{"compound": "low-cristobalite SiO2(101) (single-silanol coverage: 4.9 nm⁻²)", "system": "band of the bend of CH bonded to two C and Ru (mixed with the skeletal bend at CH bonded to two C and Ru; the 6th highest in wavenumber of 6 such; 5 modes per cell) at the reacting site after the step O-H* + RuCpEt(CO)2 → O-Ru(C5H5)(CO)2* + C2H6, 1.6 nm² surface cell", "method": "PBEsol", "remark": "not checked against measurements; the product may have lower forms", "IIR per cell (E ⊥ surface) [km/mol]": 12}